Calculated properties

At the RPBE on r2SCAN geometries level, Ta vacancy (V_Ta) in amorphous Ta$_{40}$W$_{35}$Si$_{25}$ (mean over sites) (remark: not checked against measurements; a learned potential made the glass; only 2 sites gave a value; sites were chosen for an easy hop of the host's atom) shows an E$_m$ (adjacent Ta atom into the vacancy) of 0.83 eV.